Computed values

ordered In0.6Ga0.4As0.5P0.3Sb0.2 (space group Cm, No. 8) was studied in SevenNet-l3i5+D3(BJ) (machine-learned potential), where its longitudinal speed of sound in a polycrystal equals 4.039 km/s, its transverse speed of sound in a polycrystal equals 2.071 km/s and its elastic Debye temperature equals 231.8 K.

Within PBEsol, Co6Mg3AlSi2 (space group Immm, No. 71) is found to have a longitudinal speed of sound in a polycrystal of 7.170 km/s, a transverse speed of sound in a polycrystal of 4.210 km/s and an elastic Debye temperature of 616.2 K.

Within PBEsol, ordered Sr0.75Ca0.25Se (space group Pm-3m, No. 221) is found to have a longitudinal speed of sound in a polycrystal of 4.424 km/s, a transverse speed of sound in a polycrystal of 2.605 km/s and an elastic Debye temperature of 280.3 K.

ordered Sn0.25Ge1.75Te (space group Cm, No. 8) was studied in rVV10, where its longitudinal speed of sound in a polycrystal equals 3.365 km/s, its transverse speed of sound in a polycrystal equals 1.827 km/s and its elastic Debye temperature equals 194.9 K.

Within PBEsol, vacancy-ordered double perovskite Rb2ZrCl6 is found to have a longitudinal speed of sound in a polycrystal of 2.676 km/s, a transverse speed of sound in a polycrystal of 1.489 km/s and an elastic Debye temperature of 161.3 K.

Within PBEsol, ordered CdSiAs0.5P1.5 (space group C2, No. 5) is found to have a longitudinal speed of sound in a polycrystal of 5.472 km/s, a transverse speed of sound in a polycrystal of 2.972 km/s and an elastic Debye temperature of 354.8 K.

Within PBEsol, B1 LaN is found to have a longitudinal speed of sound in a polycrystal of 5.624 km/s, a transverse speed of sound in a polycrystal of 3.133 km/s and an elastic Debye temperature of 395.6 K. In experiments on it, the Debye temperature is 300 K (B1, calorimetric, computed per mole of metal atoms, not per mole of all atoms, low-temperature specific heat).

Within PBEsol, BaIn2O4 (space group Fd-3m, No. 227) is found to have a longitudinal speed of sound in a polycrystal of 4.833 km/s, a transverse speed of sound in a polycrystal of 1.933 km/s and an elastic Debye temperature of 258.8 K.

Within MACE-MPA-0 (machine-learned potential), LaYInGa (space group F-43m, No. 216) is found to have a longitudinal speed of sound in a polycrystal of 3.576 km/s, a transverse speed of sound in a polycrystal of 1.780 km/s and an elastic Debye temperature of 198.1 K.

WPd12 (space group Im-3) was studied in PET-MAD-S 1.6 (machine-learned potential), where its longitudinal speed of sound in a polycrystal equals 4.551 km/s, its transverse speed of sound in a polycrystal equals 2.229 km/s and its elastic Debye temperature equals 298.2 K.

YScTi2V2Ir4 (space group C222) was studied in PBEsol (remark: doubtful: it relaxed to a cell whose proportions differ from the given one's by over 8%), where its longitudinal speed of sound in a polycrystal equals 4.809 km/s, its transverse speed of sound in a polycrystal equals 2.143 km/s and its elastic Debye temperature equals 275.8 K.

CaYAuAg (space group F-43m, No. 216) was studied in PET-OMat-S (machine-learned potential), where its longitudinal speed of sound in a polycrystal equals 3.411 km/s, its transverse speed of sound in a polycrystal equals 1.730 km/s and its elastic Debye temperature equals 200.6 K.

Within r2SCAN, ordered LiSrAs0.5P0.5 (space group Pmc2_1, No. 26) is found to have a longitudinal speed of sound in a polycrystal of 4.782 km/s, a transverse speed of sound in a polycrystal of 2.855 km/s and an elastic Debye temperature of 333.0 K.

Within PBEsol, Fe2Ni7 (space group P-31m, No. 162) is found to have a longitudinal speed of sound in a polycrystal of 6.250 km/s, a transverse speed of sound in a polycrystal of 3.332 km/s and an elastic Debye temperature of 505.0 K.

Within PBEsol, ordered Ta1.5Nb2.5N3 (space group Amm2, No. 38) is found to have a longitudinal speed of sound in a polycrystal of 6.816 km/s, a transverse speed of sound in a polycrystal of 3.709 km/s and an elastic Debye temperature of 543.5 K.

Within PET-OMAD-S (machine-learned potential), A15 Nb3Te is found to have a longitudinal speed of sound in a polycrystal of 5.612 km/s, a transverse speed of sound in a polycrystal of 3.140 km/s and an elastic Debye temperature of 397.7 K.

Within PBEsol, Pd5Ni (space group C2/m, No. 12) is found to have a longitudinal speed of sound in a polycrystal of 5.011 km/s, a transverse speed of sound in a polycrystal of 2.399 km/s and an elastic Debye temperature of 333.3 K.

Within PET-OMat-S (machine-learned potential), ZrIrCuAl (space group F-43m) is found to have a longitudinal speed of sound in a polycrystal of 4.425 km/s, a transverse speed of sound in a polycrystal of 1.601 km/s and an elastic Debye temperature of 216.0 K.

Within PBEsol, rock-salt SrPo is found to have a longitudinal speed of sound in a polycrystal of 2.997 km/s, a transverse speed of sound in a polycrystal of 1.727 km/s and an elastic Debye temperature of 168.9 K.

Within PBEsol, Li4CaSc3 (space group Cmmm, No. 65) is found to have a longitudinal speed of sound in a polycrystal of 5.339 km/s, a transverse speed of sound in a polycrystal of 3.017 km/s and an elastic Debye temperature of 353.6 K.

Sn4Ge10SiC (space group P1, No. 1) was studied in MACE-MPA-0 (machine-learned potential), where its longitudinal speed of sound in a polycrystal equals 4.293 km/s, its transverse speed of sound in a polycrystal equals 2.254 km/s and its elastic Debye temperature equals 259.3 K.

B3PAsSb (space group Cm, No. 8) was studied in PBEsol, where its longitudinal speed of sound in a polycrystal equals 7.606 km/s, its transverse speed of sound in a polycrystal equals 4.838 km/s and its elastic Debye temperature equals 654.5 K.

RhAsTe (space group P2_13, No. 198) was studied in PBEsol, where its longitudinal speed of sound in a polycrystal equals 5.304 km/s, its transverse speed of sound in a polycrystal equals 3.047 km/s and its elastic Debye temperature equals 375.1 K.

BiMnSe3 (space group P2_1/m, No. 11) was studied in PBEsol, where its longitudinal speed of sound in a polycrystal equals 2.838 km/s, its transverse speed of sound in a polycrystal equals 1.326 km/s and its elastic Debye temperature equals 156.2 K.

Nb2ZrVB3 (space group Cm, No. 8) was studied in HSE06, where its longitudinal speed of sound in a polycrystal equals 7.201 km/s, its transverse speed of sound in a polycrystal equals 4.175 km/s and its elastic Debye temperature equals 580.2 K.

Within MACE-MPA-0 (machine-learned potential), NiCuTe (space group F-43m) is found to have a longitudinal speed of sound in a polycrystal of 3.648 km/s, a transverse speed of sound in a polycrystal of 1.573 km/s and an elastic Debye temperature of 206.9 K.

Zn5CdS5Se (space group P2) was studied in PBEsol, where its longitudinal speed of sound in a polycrystal equals 4.968 km/s, its transverse speed of sound in a polycrystal equals 2.556 km/s and its elastic Debye temperature equals 311.1 K.

Within SevenNet-l3i5 (machine-learned potential), Li2ZnSi (space group F-43m, No. 216) is found to have a longitudinal speed of sound in a polycrystal of 5.152 km/s, a transverse speed of sound in a polycrystal of 2.609 km/s and an elastic Debye temperature of 361.7 K.

Within HSE06, rock-salt BaO is found to have a longitudinal speed of sound in a polycrystal of 4.568 km/s, a transverse speed of sound in a polycrystal of 2.499 km/s and an elastic Debye temperature of 300.0 K. Experimentally, BaO (Fm-3m) has a longitudinal speed of sound of 4.528 km/s (rock salt, 296 K, adiabatic, Hill average of single-crystal constants, ultrasonic pulse), a transverse speed of sound of 2.43 km/s (rock salt, 298 K, adiabatic, Hill average of single-crystal constants, ultrasonic pulse) and a Debye temperature of 296.4 K (rock salt, 280 K, from elastic constants, Hill average of single-crystal constants).

Within PBEsol, ordered SrZnIn2.5Ga0.5 (space group Amm2, No. 38) is found to have a longitudinal speed of sound in a polycrystal of 3.600 km/s, a transverse speed of sound in a polycrystal of 2.021 km/s and an elastic Debye temperature of 231.1 K.

Within GFN1-xTB (tight binding), ordered InAs0.4P0.4Sb0.2 (space group P1, No. 1) is found to have a longitudinal speed of sound in a polycrystal of 3.832 km/s, a transverse speed of sound in a polycrystal of 1.743 km/s and an elastic Debye temperature of 191.7 K.

ordered Sc3Al0.5Ga0.5O (space group Fmmm, No. 69) was studied in HSE03, where its longitudinal speed of sound in a polycrystal equals 6.179 km/s, its transverse speed of sound in a polycrystal equals 3.126 km/s and its elastic Debye temperature equals 405.4 K.